SiCl4* → SiCl3* + Cl* step on Si-terminated C54-TiSi2(111) at an Cl precoverage of 10.3 nm⁻², 1.36 nm² cell
functional: harmonic transition-state theory on rev-vdW-DF2
remark: this method missed its lab check on clean surfaces' barriers; the surface itself rearranges; the layer rearranges into a lower form than its reference; an adsorbed state may be short-lived; the layer has a lower arrangement that the search missed; the barrier may be too high, as the path starts above the reactants' lowest state; counts from the reactant's rearranged layer; the top may be too high, as its layer is in a higher form than the reactant's; may include a further rebuilding of the surface; the barrier may be too low, as DFT didn't follow the whole path; may be too fast, as any rise to the separated fragments isn't counted
log10 k_f(200 °C) in s⁻¹: -9.5
log10 k_f(300 °C) in s⁻¹: -5.5
log10 k_f(400 °C) in s⁻¹: -2.8

interstitial Pd in amorphous HfO2, charge +1, mean over cells' lowest sites
functional: r2SCAN meta-GGA
remark: this method missed its lab check; a learned potential made the glass
first-neighbour distance of the Pd atom: 2.17 Å

shorted capacitor of polar (Pca21) Hf0.5Zr0.5O2 (001) on Ti-ended TiN(111) and under Ir(111), 8 cation planes thick, ordered alloy, rock-salt TiN and fcc Ir strained to fit the film, abrupt single-domain model, polarization counted from cubic fluorite, polarized away from the top interface, planes counted from the interface that the polarization points away from
functional: r2SCAN+rVV10
remark: not checked against measurements; the top electrode is strained by up to 6.9%; the film became distorted at an interface
mean cation Bader charge q_Bader in cation plane 1: 2.59 e
mean cation Bader charge q_Bader in cation plane 2: 2.67 e
mean cation Bader charge q_Bader in cation plane 3: 2.67 e
mean cation Bader charge q_Bader in cation plane 4: 2.67 e
mean cation Bader charge q_Bader in cation plane 5: 2.67 e
mean cation Bader charge q_Bader in cation plane 6: 2.65 e

tantalum heminitride [P-3m1], freestanding [2-1-10]-oriented nanowire, 1.15 nm in diameter,, 24 atoms per repeat, as Ta16N8
functional: RPBE on rescaled r2SCAN geometries
maximum atomic magnetic moment: 0.37 μ_B
minimum local magnetic moment (negative if antiparallel to the largest): -0.34 μ_B
signed sum of atomic magnetic moments in the 24-atom cell: 0.34 μ_B